First-principles data

compound	symmetry	system	functional	remark	isotropic ²⁷Al hyperfine coupling a [MHz]	axial ²⁷Al hyperfine coupling b (A∥ = a + 2b) [MHz]
sapphire (Al$_2$O$_3$)	-	aluminum-site carbon next to aluminum-site calcium, charge +1, spin 1/2, about C1 symmetry, nucleus: Al with 6 O at 1.80 to 2.00 Å, 1.8 Å from the atom with the most spin	PBEsol on HSE06 geometries	a lower, rearranged state exists; the isotropic part lacks core polarization	-16.2	1.13
wurtzite AlN	P63mc	Ga on Al's site next to a vacancy of N, charge +2, spin 1/2, about Cs symmetry, nucleus: Al with 3 N at 1.82 Å, 3.63 Å from the atom with the most spin	HSE06 hybrid DFT	the isotropic part lacks core polarization	-7.21	2.18